tetragonal In₅Ba₂Ge₃ (P4̄m2, no. 115) | r2SCAN meta-GGA | interband ε2 (3 eV): 15 | interband ε2 (5 eV): 4.9
BaAg5Ga2 (Immm) | r2SCAN meta-GGA | interband ε2 (0.5 eV): 59 | interband ε2 (0.75 eV): 43 | interband ε2 (1 eV): 36 | interband ε2 (1.25 eV): 33 | interband ε2 (1.5 eV): 22 | interband ε2 (2 eV): 13
tetragonal AgPt₉Zr₂ (P4/mmm, no. 123) | r2SCAN meta-GGA | interband ε2 (0.5 eV): 41 | interband ε2 (0.75 eV): 34 | interband ε2 (1 eV): 27 | interband ε2 (1.25 eV): 20 | interband ε2 (1.5 eV): 28 | interband ε2 (2 eV): 36
hexagonal Ga₃Ta₅B (P6₃/mcm, no. 193) | r2SCAN meta-GGA | interband ε2 (3 eV): 15 | interband ε2 (5 eV): 12